DFT results

At the HSE06 level, PtBaSeO$_{6}$ (P312) shows a calculated minimum direct band gap of 3.845 eV.

According to PET-OMAD-S (machine-learned potential), SnInTi$_{6}$ (Pm-3) has a formation energy of -0.25 eV per atom.

At the r2SCAN level, Al$_{4}$C$_{2}$SSe (I-4) shows a V/N of 15.8 A^3/atom.

At the r2SCAN level, Au$_{4}$Si (Im-3m) shows a density of states within about 0.2 eV of the Fermi energy of 0.272 states/eV per atom.

According to r2SCAN, Ga$_{5}$N$_{2}$PSbAs (Cm) has a formation energy of -0.19 eV per atom.

At the r2SCAN level, Ni$_{2}$TiP$_{2}$ (P-3m1) shows a calculated E$_{g}$ of 0.00 eV.

At the HSE06 level, Li2Bi2O2SSe (P4mm) shows a calculated E$_{g}$ of 2.10 eV.

According to r2SCAN, InAg$_{2}$Hf (Fm-3m) has a mass density of 11.13 g/cm³, a mean nearest-neighbor separation of 2.911 Å, a lattice parameter a of 6.723 Å and an average distance from the Hf site to its 8 nearest neighbors of 2.911 Å.

At the r2SCAN level, ZrSiC$_{2}$ (P3m1) shows a V/N of 13.4 A^3/atom.

According to LDA, Mg$_{2}$Zr$_{3}$ (R-3m) (remark: doubtful: it includes the strain energy of another functional's geometry) has a formation energy of 0.16 eV per atom.

At the PET-OMat-S (machine-learned potential) level, γ''-Ni$_{3}$Nb (+2% axial strain along [001] at fixed cross-section) (remark: without LO-TO splitting) shows an ω$_{max}$(Γ) of 226 1/cm.

According to LDA, GaMn$_{3}$ (Fm-3m) has a V/N of 11.0 A^3/atom.